Computed values

Li3CuV4O12 [#5] | DFT-HSE06 | computed min. direct gap 1.97 eV | computed band-gap energy (incl. SOC) 1.92 eV
K2BaPb3O8 [R3m] | DFT-r2SCAN | computed min. direct gap 1.49 eV | computed band-gap energy (incl. SOC) 1.34 eV
SrAl3AmO7 [#35] | DFT-HSE06 | computed min. direct gap 3.55 eV
C9H6CoN6O2 [#12] | DFT-HSE06 | computed min. direct gap 3.15 eV
Tl2CuAsCl6 [Fm-3m] | DFT-HSE06 | computed min. direct gap 2.74 eV | computed band-gap energy (incl. SOC) 1.50 eV | computed lowest direct bandgap including spin-orbit interaction 2.72 eV
LiAgP2 [#9] | DFT-HSE06 | computed min. direct gap 1.06 eV | computed band-gap energy (incl. SOC) 0.51 eV
C18H16Cl2 [P-1] | r2SCAN+rVV10 | computed min. direct gap 3.37 eV
LiNiAsO4 [#74] | DFT-HSE06 | computed min. direct gap 4.62 eV
Sc2InPuO8 [Cmmm] | DFT-HSE06 | computed min. direct gap 2.66 eV
Ba3Zn5In2O11 [#216] | DFT-HSE06 | computed min. direct gap 3.40 eV | computed band-gap energy (incl. SOC) 3.39 eV
Li2CoCrO4 [#10] | DFT-HSE06 | computed min. direct gap 3.80 eV
Ba3YAs3 [#14] | DFT-HSE06 | computed min. direct gap 2.05 eV | computed band-gap energy (incl. SOC) 1.95 eV
Ba2GaAlTe5 [#36] | DFT-HSE06 | computed min. direct gap 1.24 eV | computed band-gap energy (incl. SOC) 0.96 eV | computed lowest direct bandgap including spin-orbit interaction 1.01 eV
Mg2MnSnO6 [#146] | DFT-HSE06 | computed min. direct gap 3.61 eV | computed band-gap energy (incl. SOC) 3.38 eV
Y(SeO3)Br [#62] | DFT-HSE06 | computed min. direct gap 5.56 eV | computed band-gap energy (incl. SOC) 5.47 eV
BiMgIrO6 [#163] | DFT-HSE06 | computed min. direct gap 0.88 eV